Simulation summary

We ran r²SCAN, with a whole hole on Al1 F6 Li1 Rb2 (Fm-3m) (element: Li, hole: whole) and found that its first-inflection energy of the lithium K absorption edge with a full 1s core hole is 62.20 eV, its Li K-edge first-peak energy with a full core hole is 62.60 eV, its absorption cross-section at the first Li K-edge peak with a full core hole is 34.91 Mb and its photon energy of the most intense Li 1s NEXAFS resonance with a full core hole is 62.60 eV.
We ran r²SCAN on Co1 Ge1 Mn1 (Pnma) and found that its heat of formation is -0.22 eV/atom.